Crystal	Symmetry	Theory	Remark	Result
monoclinic gadolinium chromium iodide (GdCrI6)	#5	r2SCAN+U+rVV10	-	other spins edge below the valence band top 0.11 eV; other spins edge above the conduction band bottom 1.20 eV
CoN2Se2	C2/m	r2SCAN+rVV10	elastically unstable	density 4.28 g/cm³
In2U3Se6	C2/m	r2SCAN+rVV10	-	nearest neighbours (U–Se) 2.88 Å; nearest neighbours (In–Se) 3.24 Å
tetragonal intermetallic Ba2Mg4InGa3	#115	DFT (r2SCAN)	-	resistivity times mean free path along worst axis 22.6 ×10⁻¹⁶ Ω m²